Simulation summary

With the study of a defect (r2SCAN+rVV10, along one configuration coordinate), we obtain for the P_S defect in germanium disulfide (GeS2) [Ibam, No. 72] (remark: relaxed again to an a axis 7% shorter than its try's) a full width at half maximum of the defect emission at 300 K of 0.33 eV and a Huang–Rhys parameter S of the defect center of 8.5. With the study of a defect (r2SCAN, along one configuration coordinate), we obtain for the Li_Be defect in Be2AsI [I-42d, No. 122] a full width at half maximum of the defect emission at 300 K of 0.38 eV and a Huang–Rhys parameter S of the defect center of 8.3. Calculations on the P_S defect in YAgS2 [R-3m, No. 166] with the study of a defect (r2SCAN, along one configuration coordinate) yield a full width at half maximum of the defect emission at 300 K of 0.39 eV and a Huang–Rhys parameter S of the defect center of 19.1. Calculations on the Te_S defect in HfZrO2S2 [P2_1, No. 4] with the study of a defect (r2SCAN, along one configuration coordinate) yield a full width at half maximum of the defect emission at 300 K of 0.42 eV and a Huang–Rhys parameter S of the defect center of 11.0. Calculations on Mg on Al's site in AlSi3C3N [P3m1] with the study of a defect (r2SCAN, along one configuration coordinate) yield a full width at half maximum of the defect emission at 300 K of 0.46 eV and a Huang–Rhys parameter S of the defect center of 5.2. Calculations on Na on Ba's site in Ba3PtZrSe2S4 [Cc] with the study of a defect (r2SCAN, along one configuration coordinate) yield a full width at half maximum of the defect emission at 300 K of 0.42 eV and a Huang–Rhys parameter S of the defect center of 29.3. With the study of a defect (r2SCAN, along one configuration coordinate), we obtain for the Li_Mg defect in LaYMgTeSe3 [Pnma, No. 62] a full width at half maximum of the defect emission at 300 K of 0.39 eV and a Huang–Rhys parameter S of the defect center of 23.0. Calculations on the N_O defect in (COS)(CO2)8 [Cm, No. 8] with the study of a defect (r2SCAN+rVV10, along one configuration coordinate) yield a full width at half maximum of the defect emission at 300 K of 0.38 eV and a Huang–Rhys parameter S of the defect center of 3.0. Calculations on the Sb_Te defect in Zn5Te4Se [I-4, No. 82] with the study of a defect (r2SCAN, along one configuration coordinate) yield a full width at half maximum of the defect emission at 300 K of 0.19 eV. Calculations on the Se_Br defect in GePBr [Pnma, No. 62] with the study of a defect (r2SCAN+rVV10, along one configuration coordinate) yield a full width at half maximum of the defect emission at 300 K of 0.30 eV and a Huang–Rhys parameter S of the defect center of 13.3. Calculations on the Zn_Ga defect in Ga2C4H12Te2IBr [P1, No. 1] with the study of a defect (r2SCAN+rVV10, along one configuration coordinate) yield a full width at half maximum of the defect emission at 300 K of 0.37 eV and a Huang–Rhys parameter S of the defect center of 22.6.